Simulation summary

According to PW6B95-D3(BJ)//ωB97X-D3(BJ), the reactant complex of the gas-phase ligand exchange Rh(CH2CHCH2)3 + Al(C2H5)3 → Rh(CH2CHCH2)2(C2H5) + Al(CH2CHCH2)(C2H5)2 (singlet) (remark: not checked against measurements) has an enthalpy at 298 K relative to the separated reactants of -43.9 kJ/mol.